We ran DFT (r2SCAN) on Au$_{2}$Nb$_{3}$Ti$_{3}$ in R32 and found that its mean Ti Bader volume is 11.2 Å3, its mean Nb Bader volume is 17.7 Å3 and its mean Au Bader volume is 24.9 Å3. We ran DFT (r2SCAN) on HfTi2NiPd3As4 in Pm and found that its mean Hf Bader volume is 13.3 Å3, its mean Ti Bader volume is 10.6 Å3, its mean Ni Bader volume is 12.7 Å3, its mean Pd Bader volume is 18.0 Å3 and its mean As Bader volume is 20.4 Å3. When CsP$_{2}$PuS$_{7}$ in P2$_{1}$/c is calculated with r2SCAN+rVV10, the mean Cs Bader volume is 37.6 Å3, the mean Pu Bader volume is 20.4 Å3, the mean P Bader volume is 10.0 Å3 and the mean S Bader volume is 29.7 Å3. When As$_{3}$Cu$_{2}$La$_{2}$O in P2$_{1}$/m is calculated with DFT (r2SCAN), the mean La Bader volume is 20.6 Å3, the mean Cu Bader volume is 13.6 Å3, the mean As Bader volume is 25.0 Å3 and the mean O Bader volume is 13.2 Å3. We ran DFT (r2SCAN) on Co$_{4}$GaS$_{8}$ in F$\bar{4}$3m and found that its mean Co Bader volume is 9.1 Å3, its mean Ga Bader volume is 13.0 Å3 and its mean S Bader volume is 20.8 Å3. When AlMg$_{14}$Si in Amm2 is calculated with DFT (r2SCAN), the mean Mg Bader volume is 13.8 Å3, the mean Al Bader volume is 47.8 Å3 and the mean Si Bader volume is 48.3 Å3. We ran r2SCAN+rVV10 on Bi$_{2}$Sc in I4/mmm and found that its mean Sc Bader volume is 13.2 Å3 and its mean Bi Bader volume is 35.0 Å3. When CN$_{5}$O$_{2}$Rb in Cc is calculated with DFT (r2SCAN), the mean Rb Bader volume is 27.4 Å3, the mean C Bader volume is 6.0 Å3, the mean O Bader volume is 16.3 Å3 and the mean N Bader volume is 13.1 Å3. When CsI$_{3}$Sn in P4/mbm is calculated with r2SCAN+rVV10, the mean Cs Bader volume is 43.8 Å3, the mean Sn Bader volume is 24.1 Å3 and the mean I Bader volume is 53.2 Å3. We ran DFT (r2SCAN) on VRuB in P-62m and found that its mean V Bader volume is 8.7 Å3, its mean Ru Bader volume is 14.5 Å3 and its mean B Bader volume is 9.1 Å3. We ran r2SCAN+U on Ba$_{2}$O$_{6}$PuRb$_{3}$ in C2/m and found that its mean Rb Bader volume is 26.1 Å3, its mean Ba Bader volume is 25.0 Å3, its mean Pu Bader volume is 15.2 Å3 and its mean O Bader volume is 16.8 Å3. When HfPt$_{2}$Sr in P4/mmm is calculated with DFT (r2SCAN), the mean Sr Bader volume is 18.3 Å3, the mean Hf Bader volume is 12.6 Å3 and the mean Pt Bader volume is 27.4 Å3. We ran DFT (r2SCAN) on Ho5In3 in P63/mcm and found that its mean Ho Bader volume is 22.2 Å3 and its mean In Bader volume is 38.8 Å3. When CaCl$_{6}$RbU in P$\bar{3}$1c is calculated with r2SCAN+U, the mean Rb Bader volume is 30.1 Å3, the mean Ca Bader volume is 13.2 Å3, the mean U Bader volume is 22.0 Å3 and the mean Cl Bader volume is 37.5 Å3. When Br$_{8}$Cs$_{2}$HgSn$_{3}$ in R3m is calculated with r2SCAN+rVV10, the mean Cs Bader volume is 40.6 Å3, the mean Hg Bader volume is 47.5 Å3, the mean Sn Bader volume is 23.7 Å3 and the mean Br Bader volume is 41.9 Å3. We ran DFT (r2SCAN) on Ni$_{3}$Sb$_{5}$Te in P2/m and found that its mean Ni Bader volume is 13.9 Å3, its mean Sb Bader volume is 24.9 Å3 and its mean Te Bader volume is 26.9 Å3.